| Formula | Functional | Remark | Activation energy (E$_{a}$) relative to the adsorbed reactant state [eV] |
|---|---|---|---|
| loss of one H atom from adsorbed SiH(CH$_{3}$)$_{3}$ to the Ru(0001) surface, leaving Si(CH$_{3}$)$_{3}$* and H* | RPBE//rev-vdW-DF2 | it probably has a faster way to split; the saddle is mainly another motion than the bond's breaking; the reactant is unbound in this method, so this means little | 0.00 |
| the reaction MoCp(CO)* → Mo(Cp)* + CO* on Mo(110) | RPBE//rev-vdW-DF2 | close to its periodic image, so may depend on the cell's size; the top lies below the separated reactants or products | 0.37 |